With LDA, we obtain for HfO2 in the tetragonal P42/nmc structure with Al replacing 6.25% of the cations, charge-balanced by vacancies on 1.56% of the O sites (clamped to the polar phase's (111) plane at +3% biaxial strain, in its own lowest orientation, one quasi-random Hf30Al2O63 cell) (remark: the same calculation in r2SCAN+rVV10 missed its lab check; the tetragonal cell is distorted, and is tetragonal only on average) a one third of the trace of the static dielectric tensor at fixed strain of 37.1, a clamped out-of-plane static dielectric constant, with the fourfold axis tilted about 55° from the normal of 23.6, a lowest principal static dielectric constant at constant strain of 19.4, an intermediate principal static κ at fixed strain of 29.7 and a highest principal static relative permittivity at constant strain of 62.2.
With RPBE on rescaled rev-vdW-DF2 geometries, we obtain for subsurface interstitial Cl under the Al-terminated Al3Ta(110) surface (1.4 Cl atoms/nm², most stable site 2.15 to 5 Å deep) (remark: the same calculation in rev-vdW-DF2 missed its lab check on pure metals; metastable, as a structure with a displaced host atom lies over 1 eV lower) an absorption energy E_abs of Cl referenced to HCl(g) − 1/2 H2(g) (negative when exothermic) of 5.78 eV and a ΔE vs. Cl(ads) of 7.05 eV.